DFT results

| Formula | Symmetry | Functional | Shear modulus μ [GPa] | Young's modulus E [GPa] | Poisson's ratio ν | Density [g/cc] | Bulk modulus −V(∂P/∂V) [GPa] | Universal anisotropy index A^U | observed |
|---|---|---|---|---|---|---|---|---|---|
| Cr3Al2CoS8 | R3m | r2SCAN | 46.1 | 119 | 0.29 | 3.55 | 95.8 | 0.38 | - |
| PtZrCa | P4/nmm | r2SCAN | 26.0 | 69.6 | 0.34 | 7.05 | 71.1 | 0.39 | - |
| Al5CuRh6 | Cmmm | r2SCAN | 112 | 286 | 0.28 | 8.63 | 215 | 0.08 | - |
| InCuLa2Se5 | Pnma | r2SCAN | 30.6 | 79.9 | 0.31 | 6.40 | 68.1 | 0.14 | - |
| MnNaO4 | P21/c | r2SCAN | 11.4 | 29.3 | 0.29 | 2.81 | 21.8 | 1.6 | - |
| pyromorphite (Pb5P3O12Cl) | - | r2SCAN | 29.1 | 74.8 | 0.28 | 7.06 | 56.7 | 0.07 | density = 7 g/cm³ (pyromorphite) |
| In2Ru2LaB | P4/mmm | r2SCAN | 84.4 | 208 | 0.23 | 8.59 | 129 | 0.17 | - |
| Au4Sc2YSi4 | Immm | r2SCAN | 60.4 | 157 | 0.30 | 9.14 | 128 | 0.14 | - |
| Zn6Sr5 | Cmmm | r2SCAN | 10.8 | 28.6 | 0.33 | 4.22 | 27.4 | 0.73 | - |
| CrTeSe | P3m1 | r²SCAN+rVV10 | 16.2 | 42.7 | 0.32 | 6.14 | 34.1 | 2.0 | - |
| Ga5Bi3O12 | Ia-3d | r2SCAN | 71.7 | 188 | 0.31 | 7.88 | 163 | 0.00 | - |
| Cs2Cu2P6O18·8H2O | P-1 | r2SCAN | 13.5 | 34.1 | 0.26 | 2.81 | 21.7 | 0.86 | - |